HSE06 predicts that manganese replacing gallium in monoclinic indium gallium zinc oxide (InGaZnO4) [P2/m, no. 10] (Ga and Zn ordered in rows, charge -1, spin 5/2, about Cs symmetry, nucleus: Ga with 5 O at 1.84 to 2.22 Å, 3.33 Å from the atom with the most spin, mean of 2 alike) (remark: the isotropic part lacks core polarization) has a ⁶⁹Ga isotropic hyperfine coupling of 8.83 MHz and a dipolar hyperfine coupling T(⁶⁹Ga) (A∥ = A_iso + 2T) of 0.51 MHz.